Within r2SCAN meta-GGA, V2Rh3In in P4/mmm is found to have an EFG tensor eigenvalue Vzz for V of 1.03 ×10²¹ V/m², a (Vxx − Vyy)/Vzz at the V site of 0.00, a V quadrupolar coupling constant CQ (absolute value) of 1.30 MHz, a highest-frequency V NQR line of 0.278 MHz, an EFG tensor eigenvalue Vzz for In of -5.65 ×10²¹ V/m² and a (Vxx − Vyy)/Vzz at the In site of 0.00.
Within r2SCAN meta-GGA, monoclinic La2YCo2 in C2/c, no. 15 is found to have an EFG tensor eigenvalue Vzz for La of 13.9 ×10²¹ V/m², a (Vxx − Vyy)/Vzz at the La site of 0.71, a La quadrupolar coupling constant CQ (absolute value) of 69.5 MHz, a highest-frequency La NQR line of 14.1 MHz, an EFG tensor eigenvalue Vzz for Y of 7.97 ×10²¹ V/m² and a (Vxx − Vyy)/Vzz at the Y site of 0.87.
AgTiF5 in Immm was studied in r2SCAN meta-GGA, where its EFG tensor eigenvalue Vzz for Ag equals 4.69 ×10²¹ V/m², its (Vxx − Vyy)/Vzz at the Ag site equals 0.68, its EFG tensor eigenvalue Vzz for Ti equals 8.12 ×10²¹ V/m², its (Vxx − Vyy)/Vzz at the Ti site equals 0.30, its Ti quadrupolar coupling constant CQ (absolute value) equals 48.5 MHz and its highest-frequency Ti NQR line equals 10.3 MHz.
monoclinic BaAg3Si2 in C2/m, no. 12 was studied in r2SCAN meta-GGA, where its EFG tensor eigenvalue Vzz for Ba equals -4.21 ×10²¹ V/m², its (Vxx − Vyy)/Vzz at the Ba site equals 0.52, its Ba quadrupolar coupling constant CQ (absolute value) equals 24.0 MHz and its highest-frequency Ba NQR line equals 12.5 MHz.
Within r2SCAN meta-GGA, tetragonal Sr2CaPd4In3 in P-4m2, no. 115 is found to have an EFG tensor eigenvalue Vzz for Sr of 1.22 ×10²¹ V/m², a (Vxx − Vyy)/Vzz at the Sr site of 0.89, a Sr quadrupolar coupling constant CQ (absolute value) of 9.01 MHz, a highest-frequency Sr NQR line of 1.40 MHz, an EFG tensor eigenvalue Vzz for Ca of 3.00 ×10²¹ V/m² and a (Vxx − Vyy)/Vzz at the Ca site of 0.00.
monoclinic Y6Ge2BiSe3 in C2/m, no. 12 was studied in r²SCAN+rVV10, where its EFG tensor eigenvalue Vzz for Ge equals 1.04 ×10²¹ V/m², its (Vxx − Vyy)/Vzz at the Ge site equals 0.08, its Ge quadrupolar coupling constant CQ (absolute value) equals 4.92 MHz, its highest-frequency Ge NQR line equals 0.820 MHz, its EFG tensor eigenvalue Vzz for Bi equals 4.32 ×10²¹ V/m² and its (Vxx − Vyy)/Vzz at the Bi site equals 0.32.
CaIrAsO6 in P-31c was studied in r2SCAN meta-GGA, where its EFG tensor eigenvalue Vzz for Ca equals -1.50 ×10²¹ V/m², its (Vxx − Vyy)/Vzz at the Ca site equals 0.00, its Ca quadrupolar coupling constant CQ (absolute value) equals 1.48 MHz, its highest-frequency Ca NQR line equals 0.318 MHz, its EFG tensor eigenvalue Vzz for As equals 2.83 ×10²¹ V/m² and its (Vxx − Vyy)/Vzz at the As site equals 0.00.
Within r²SCAN+rVV10, orthorhombic K2AuVSe4 in Fddd, no. 70 is found to have an EFG tensor eigenvalue Vzz for K of 0.48 ×10²¹ V/m², a (Vxx − Vyy)/Vzz at the K site of 0.23, a K quadrupolar coupling constant CQ (absolute value) of 0.706 MHz, a highest-frequency K NQR line of 0.356 MHz, an EFG tensor eigenvalue Vzz for V of -1.06 ×10²¹ V/m² and a (Vxx − Vyy)/Vzz at the V site of 0.59.
tetragonal YZnGe2 in I4/mmm, no. 139 was studied in r2SCAN meta-GGA, where its EFG tensor eigenvalue Vzz for Y equals 3.57 ×10²¹ V/m², its (Vxx − Vyy)/Vzz at the Y site equals 0.00, its EFG tensor eigenvalue Vzz for Zn equals -0.32 ×10²¹ V/m², its (Vxx − Vyy)/Vzz at the Zn site equals 0.00, its Zn quadrupolar coupling constant CQ (absolute value) equals 0.954 MHz and its highest-frequency Zn NQR line equals 0.286 MHz.
Within r²SCAN+U, monoclinic RaNiAtO6 in C2, no. 5 is found to have an EFG tensor eigenvalue Vzz for Ra of -35.2 ×10²¹ V/m², a (Vxx − Vyy)/Vzz at the Ra site of 0.17, an EFG tensor eigenvalue Vzz for Ni of -5.32 ×10²¹ V/m², a (Vxx − Vyy)/Vzz at the Ni site of 0.28, a Ni quadrupolar coupling constant CQ (absolute value) of 20.8 MHz and a highest-frequency Ni NQR line of 10.6 MHz.
Within r²SCAN+rVV10, monoclinic MgZrSe3 in P21/m, no. 11 is found to have an EFG tensor eigenvalue Vzz for Mg of -0.142 ×10²¹ V/m², a (Vxx − Vyy)/Vzz at the Mg site of 0.39, a Mg quadrupolar coupling constant CQ (absolute value) of 0.686 MHz, a highest-frequency Mg NQR line of 0.200 MHz, an EFG tensor eigenvalue Vzz for Zr of -2.40 ×10²¹ V/m² and a (Vxx − Vyy)/Vzz at the Zr site of 0.53.
orthorhombic Fe2OCl2 in Fddd, no. 70 was studied in r²SCAN+U, where its EFG tensor eigenvalue Vzz for Cl equals -11.1 ×10²¹ V/m², its (Vxx − Vyy)/Vzz at the Cl site equals 0.43, its Cl quadrupolar coupling constant CQ (absolute value) equals 21.9 MHz and its highest-frequency Cl NQR line equals 11.3 MHz.
Within r²SCAN+rVV10, HfTeSe in P3m1 is found to have an EFG tensor eigenvalue Vzz for Hf of -5.97 ×10²¹ V/m², a (Vxx − Vyy)/Vzz at the Hf site of 0.00, a Hf quadrupolar coupling constant CQ (absolute value) of 487 MHz, a highest-frequency Hf NQR line of 104 MHz, an EFG tensor eigenvalue Vzz for Te of -5.50 ×10²¹ V/m² and a (Vxx − Vyy)/Vzz at the Te site of 0.00.
Within r2SCAN meta-GGA, tetragonal Sr2Ag3ZnGa4 in P-4m2, no. 115 is found to have an EFG tensor eigenvalue Vzz for Sr of 1.92 ×10²¹ V/m², a (Vxx − Vyy)/Vzz at the Sr site of 0.12, a Sr quadrupolar coupling constant CQ (absolute value) of 14.2 MHz and a highest-frequency Sr NQR line of 2.36 MHz.
MgAg6Ga in P-1 was studied in r2SCAN meta-GGA, where its EFG tensor eigenvalue Vzz for Mg equals 1.66 ×10²¹ V/m², its (Vxx − Vyy)/Vzz at the Mg site equals 0.08, its Mg quadrupolar coupling constant CQ (absolute value) equals 7.98 MHz, its highest-frequency Mg NQR line equals 2.39 MHz, its EFG tensor eigenvalue Vzz for Ga equals 8.04 ×10²¹ V/m² and its (Vxx − Vyy)/Vzz at the Ga site equals 0.10.
orthorhombic Sr2Ag3Ga in Fmmm, no. 69 was studied in r2SCAN meta-GGA, where its EFG tensor eigenvalue Vzz for Ga equals 6.68 ×10²¹ V/m², its (Vxx − Vyy)/Vzz at the Ga site equals 0.02, its Ga quadrupolar coupling constant CQ (absolute value) equals 27.6 MHz and its highest-frequency Ga NQR line equals 13.8 MHz.
Within r2SCAN meta-GGA, tetragonal Fe14ZnAl in P4/mmm, no. 123 is found to have an EFG tensor eigenvalue Vzz for Zn of 0.47 ×10²¹ V/m², a (Vxx − Vyy)/Vzz at the Zn site of 0.00, a Zn quadrupolar coupling constant CQ (absolute value) of 1.39 MHz, a highest-frequency Zn NQR line of 0.416 MHz, an EFG tensor eigenvalue Vzz for Al of 0.20 ×10²¹ V/m² and a (Vxx − Vyy)/Vzz at the Al site of 0.00.
Within r²SCAN+rVV10, monoclinic Cs4ThO4 in C2/m, no. 12 is found to have an EFG tensor eigenvalue Vzz for Th of 55.5 ×10²¹ V/m², a (Vxx − Vyy)/Vzz at the Th site of 0.10, a Th quadrupolar coupling constant CQ (absolute value) of 4172 MHz and a highest-frequency Th NQR line of 1249 MHz.
Within r²SCAN+rVV10, monoclinic Mg5GeBr12 in C2/m, no. 12 is found to have an EFG tensor eigenvalue Vzz for Ge of 0.54 ×10²¹ V/m², a (Vxx − Vyy)/Vzz at the Ge site of 0.00, a Ge quadrupolar coupling constant CQ (absolute value) of 2.54 MHz and a highest-frequency Ge NQR line of 0.424 MHz.
cubic Ba4CrNb3O12 in Im-3m, no. 229 was studied in r²SCAN+U, where its EFG tensor eigenvalue Vzz for Ba equals -2.95 ×10²¹ V/m², its (Vxx − Vyy)/Vzz at the Ba site equals 0.00, its Ba quadrupolar coupling constant CQ (absolute value) equals 16.8 MHz, its highest-frequency Ba NQR line equals 8.42 MHz, its EFG tensor eigenvalue Vzz for Cr equals 0.00 ×10²¹ V/m² and its EFG tensor eigenvalue Vzz for Nb equals -0.14 ×10²¹ V/m².
Within r2SCAN meta-GGA, Gd2YCuAl3Si2 in Amm2 is found to have an EFG tensor eigenvalue Vzz for Gd of 5.99 ×10²¹ V/m², a (Vxx − Vyy)/Vzz at the Gd site of 0.35, a Gd quadrupolar coupling constant CQ (absolute value) of 184 MHz, a highest-frequency Gd NQR line of 93.9 MHz, an EFG tensor eigenvalue Vzz for Y of 2.71 ×10²¹ V/m² and a (Vxx − Vyy)/Vzz at the Y site of 0.56.
cubic ordered InSb0.75As0.25 in P-43m, no. 215 was studied in r²SCAN+rVV10, where its EFG tensor eigenvalue Vzz for In equals 0.68 ×10²¹ V/m², its (Vxx − Vyy)/Vzz at the In site equals 0.00, its In quadrupolar coupling constant CQ (absolute value) equals 12.7 MHz, its highest-frequency In NQR line equals 2.12 MHz, its EFG tensor eigenvalue Vzz for Sb equals -3.46 ×10²¹ V/m² and its (Vxx − Vyy)/Vzz at the Sb site equals 0.00.
Tl2Mg3Cl8 in C2/m was studied in r²SCAN+rVV10, where its EFG tensor eigenvalue Vzz for Tl equals -9.75 ×10²¹ V/m² and its (Vxx − Vyy)/Vzz at the Tl site equals 0.13.
tetragonal LaCo2Sn2 in P4/nmm, no. 129 was studied in r2SCAN meta-GGA, where its EFG tensor eigenvalue Vzz for La equals 2.72 ×10²¹ V/m², its (Vxx − Vyy)/Vzz at the La site equals 0.50, its La quadrupolar coupling constant CQ (absolute value) equals 13.5 MHz and its highest-frequency La NQR line equals 2.83 MHz.
rhombohedral La2Mn2Ni15 in R-3m, no. 166 was studied in r2SCAN meta-GGA, where its EFG tensor eigenvalue Vzz for La equals 9.19 ×10²¹ V/m², its (Vxx − Vyy)/Vzz at the La site equals 0.00, its La quadrupolar coupling constant CQ (absolute value) equals 45.8 MHz, its highest-frequency La NQR line equals 9.81 MHz, its EFG tensor eigenvalue Vzz for Mn equals 4.67 ×10²¹ V/m² and its (Vxx − Vyy)/Vzz at the Mn site equals 0.00.
tetragonal ordered Zr0.5Ti1.5Fe in P4/mmm, no. 123 was studied in r2SCAN meta-GGA, where its EFG tensor eigenvalue Vzz for Zr equals -3.40 ×10²¹ V/m², its (Vxx − Vyy)/Vzz at the Zr site equals 0.00, its Zr quadrupolar coupling constant CQ (absolute value) equals 14.4 MHz, its highest-frequency Zr NQR line equals 4.33 MHz and its EFG tensor eigenvalue Vzz for Fe equals -0.04 ×10²¹ V/m².
Within r2SCAN meta-GGA, cubic La6Al2C in Fm-3m, no. 225 is found to have an EFG tensor eigenvalue Vzz for La of -0.81 ×10²¹ V/m², a (Vxx − Vyy)/Vzz at the La site of 0.00, a La quadrupolar coupling constant CQ (absolute value) of 4.04 MHz, a highest-frequency La NQR line of 0.865 MHz, an EFG tensor eigenvalue Vzz for Al of 0.00 ×10²¹ V/m² and an EFG tensor eigenvalue Vzz for C of 0.00 ×10²¹ V/m².
Within r2SCAN meta-GGA, Ti6Os7Al16 in Fm-3m is found to have an EFG tensor eigenvalue Vzz for Ti of 5.13 ×10²¹ V/m², a (Vxx − Vyy)/Vzz at the Ti site of 0.00, a Ti quadrupolar coupling constant CQ (absolute value) of 30.6 MHz and a highest-frequency Ti NQR line of 6.57 MHz.
Within r²SCAN+rVV10, orthorhombic Cs2TlCuBr4 in Cmcm, no. 63 is found to have an EFG tensor eigenvalue Vzz for Cs of -7.01 ×10²¹ V/m², a (Vxx − Vyy)/Vzz at the Cs site of 0.28, a Cs quadrupolar coupling constant CQ (absolute value) of 0.581 MHz, a highest-frequency Cs NQR line of 0.124 MHz, an EFG tensor eigenvalue Vzz for Tl of -4.10 ×10²¹ V/m² and a (Vxx − Vyy)/Vzz at the Tl site of 0.32.
YZrIn2 in Cmmm was studied in r2SCAN meta-GGA, where its EFG tensor eigenvalue Vzz for In equals -14.8 ×10²¹ V/m², its (Vxx − Vyy)/Vzz at the In site equals 0.04, its In quadrupolar coupling constant CQ (absolute value) equals 276 MHz and its highest-frequency In NQR line equals 46.0 MHz.
tetragonal LaNiZnN in P4/nmm, no. 129 was studied in r2SCAN meta-GGA, where its EFG tensor eigenvalue Vzz for N equals 0.14 ×10²¹ V/m², its (Vxx − Vyy)/Vzz at the N site equals 0.00, its N quadrupolar coupling constant CQ (absolute value) equals 0.069 MHz and its highest-frequency N NQR line equals 0.052 MHz.
Within r²SCAN+rVV10, monoclinic BaSn2Cl6 in C2/m, no. 12 is found to have an EFG tensor eigenvalue Vzz for Ba of 3.18 ×10²¹ V/m², a (Vxx − Vyy)/Vzz at the Ba site of 0.02, a Ba quadrupolar coupling constant CQ (absolute value) of 18.1 MHz, a highest-frequency Ba NQR line of 9.07 MHz, an EFG tensor eigenvalue Vzz for Sn of -14.0 ×10²¹ V/m² and a (Vxx − Vyy)/Vzz at the Sn site of 0.03.